Compound; Space group; System; Method; Lowest optical phonon frequency at Γ (imaginary shown as negative) [1/cm]
TiPd6Ge3Si3; P-6m2, No. 187; -; PET-OMat-S (machine-learned potential); -109.2
zinc blende SiGe; -; +3.38% shear, axes [110] and [001]; GFN1-xTB (tight binding); 323.7
Heusler AuAgZn2; -; -; PBEsol; 99.89
antifluorite K2Se; Fm-3m; -; PET-MAD-S 1.6+D3(BJ) (machine-learned potential); 124.1
HgZnSTe; R3m, No. 160; -; MACE-MPA-0 (machine-learned potential); 34.91
GeSi3; R3m; -; LDA; 94.61
TiIn; P4/mmm, No. 123; -; PET-OMat-S (machine-learned potential); 160.7
1T-SnSe2; P-3m1; +3% uniaxial strain along [1-100]; PBE+D3(BJ); 124.3